Calculated properties

Compound & Case & Functional & Remark & Result \\
\hline
epitaxial Pt strained to the in-plane lattice of Os(0001) & 3-monolayer film & r2SCAN+rVV10 & - & WF 5.89 eV; shortest interfacial bond length to substrate Os 2.76 Å; Bader charge q per atom, first atomic layer -0.12 e; abs(μ$_{spin}$) per atom (Hirshfeld, top layer) 0.00 μB; surface d-band center vs. E$_F$, top layer -2.32 eV \\
pristine (100) surface of TiN & bis(cyclopentadienyl)ruthenium adsorbed on a full inhibitor layer of butanal (bound by butanal → C4H7O* + ½ H2; 5.6 per nm²), less one molecule per cell,, 1.78 nm² supercell, gas pressure 10 Pa & transition-state theory on r2SCAN+rVV10 & not checked against measurements; with estimated vibrations & common logarithm of the fraction of sites occupied by the intact molecule at equilibrium at 250 °C, disregarding reactions -7.0 \\